First-principles data

Ba2CaMg (P4mm) by r²SCAN -> interband ε2 (0.5 eV) 57, interband ε2 (0.75 eV) 41, interband ε2 (1 eV) 25, interband ε2 (1.25 eV) 20, interband ε2 (1.5 eV) 16, interband ε2 (2 eV) 7.9